SrMnPtO$_6$ in P312 was studied in r2SCAN, where its electron density of states mass equals 5.1 m_e, its effective density of conduction states at 300 K equals 2.9e+20 per cm³, its distance to the next conduction band of its spin equals 0.00 eV, its hole mass equals 11 m_e, its hole density of states mass equals 12 m_e and its effective density of valence states at 300 K equals 1e+21 per cm³. GeNb(PO$_4$)$_3$ in R3c was studied in r2SCAN, where its electron density of states mass equals 7.8 m_e, its effective density of conduction states at 300 K equals 5.5e+20 per cm³, its distance to the next conduction band equals 0.04 eV, its hole mass equals 3.4 m_e, its hole density of states mass equals 3.0 m_e and its effective density of valence states at 300 K equals 1.3e+20 per cm³. BaLaAgCl6 in P-31c was studied in r2SCAN+rVV10, where its electron density of states mass equals 45 m_e, its effective density of conduction states at 300 K equals 7.5e+21 per cm³, its distance to the next conduction band equals 0.00 eV, its hole mass equals 19 m_e, its hole density of states mass equals 17 m_e and its effective density of valence states at 300 K equals 1.7e+21 per cm³. MgVSn$_4$ in I4/mcm was studied in r2SCAN, where its elastic constant (C11) equals 107 GPa, its elastic constant (C12) equals 40.9 GPa, its elastic constant (C13) equals 38.8 GPa, its elastic constant (C33) equals 114 GPa, its elastic constant (C44) equals 32.5 GPa and its elastic constant (C66) equals 34.7 GPa. La$_2$Pt$_2$Cu in C2/m was studied in r2SCAN, where its states at the Fermi level per eV per atom of its element (La 5d) equals 0.71, its states at the Fermi level per eV per atom of its element (La 4f) equals 0.069, its states at the Fermi level per eV per atom of its element (Pt 5d) equals 0.17 and its states at the Fermi level per eV per atom of its element (Cu 3d) equals 0.093. Ag$_2$PdO$_2$ in Immm was studied in r2SCAN, where its mean electron mass equals 0.57 electron masses. CaPtZn in Pnma was studied in r2SCAN, where its permittivity at 633 nm (ε1) equals -0.27 and its permittivity at 633 nm (ε2) equals 19. Within r2SCAN, Rb2PdF4 in P4/mmm is found to have an electron density of states mass of 8.7 m_e, an effective density of conduction states at 300 K of 6.5e+20 per cm³, a distance to the next conduction band of 3.15 eV, a hole mass of 1.9 m_e, a hole density of states mass of 8.3 m_e and an effective density of valence states at 300 K of 6e+20 per cm³. Co5Si3 in P63/mcm was studied in r2SCAN, where its shear modulus equals 88.4 GPa, its Young's modulus equals 231 GPa, its Poisson ratio equals 0.31, its density equals 7.20 g/cm³, its hydrostatic bulk modulus equals 197 GPa and its universal anisotropy index equals 0.20. Ni$_3$In$_2$S$_2$ in R-3m was studied in r2SCAN, where its mean Bader basin volume (Ni) equals 12.2 Å³, its mean Bader basin volume (In) equals 18.4 Å³ and its mean Bader basin volume (S) equals 19.5 Å³. Ba$_4$YRu$_3$O$_{12}$ in Cm was studied in r2SCAN, where its distance to the next valence band of its spin equals 0.23 eV. BaSrH$_2$Se in Cmcm was studied in r2SCAN, where its mean Bader charge (Ba) equals 1.47 e, its mean Bader charge (Sr) equals 1.48 e, its mean Bader charge (H) equals -0.74 e and its mean Bader charge (Se) equals -1.47 e. NiSn in Pbam was studied in r2SCAN, where its wavelength (dip in reflectance) equals 390 nm and its reflectance (dip in reflectance) equals 40 %. Within r2SCAN, CuAu$_2$F$_{12}$ in C2/c is found to have a magnetisation of 0.061 T. La$_3$BiCu$_2$O$_8$ in P4mm was studied in HSE06, where its sizes of the largest moments within atomic spheres (Cu) equals 0.66 μB. CaCo in R-3m was studied in r2SCAN+rVV10, where its interband ε2 (3 eV) equals 7.6 and its interband ε2 (5 eV) equals 2.4.